Compound & Space group & System & Theory & Remark & Result \\
\hline
(001) TiGe$_2$O$_6$ surface & C2, No. 5 & film thickness 17.6 Å & GGA-PBE & - & ⟨d$_{NN}$⟩ 1.766 Å; separation of the film's two opposite outermost atomic planes 14.86 Å; shortest interatomic contact 1.752 Å \\
ScGe$_2$SbTe$_5$ & P3m1, No. 156 & point defect $\mathrm{Bi_{Sc}}$, 1 of 4 replaced & TPSS & - & calculated width of the largest electronic gap close to E$_F$ 0.548 eV; calculated ε(lowest unoccupied) − ε(highest occupied) 0.548 eV \\
(010) Cd$_2$ZnSTe$_2$ surface & Imm2, No. 44 & film thickness 8.6 Å & LDA & - & VBM depth below vacuum 5.26 eV \\
Ge$_3$Sn & C2/m, No. 12 & - & r²SCAN & - & DOS near E$_F$ (about ±0.2 eV) 0.052 states/eV per atom \\
Sn2SSe & Amm2 & - & HSE06@PBE & doubtful: the k-points may have missed a band edge, or a crossing of bands & calculated bandgap energy 0.58 eV \\
CuAu-ordered copper gallium diselenide & - & - & PET-MAD-S 1.6 (machine-learned potential) & - & modulus of rigidity (Hill average) 28.58 GPa; Young's modulus (Voigt–Reuss–Hill average) 74.78 GPa; C$_{11}$ 108.8 GPa; C$_{12}$ 31.92 GPa; C$_{13}$ 52.96 GPa; C$_{33}$ 91.80 GPa \\
GeSSe & - & point defect $\mathrm{Cl_{S}}$ in a sheet, 1 of 12 replaced & GGA-PBEsol & - & a 3.495 Å; thickness t measured between outermost atomic centres 3.095 Å; average of the 3 shortest interatomic distances from the doping site 2.674 Å; areal strain based on area per atom 0.703 % \\
BiSb$_3$O$_4$Br$_4$ & I4mm, No. 107 & - & SevenNet-l3i5+D3(BJ) (machine-learned potential) & - & cell volume per atom 20.2 Å³/atom \\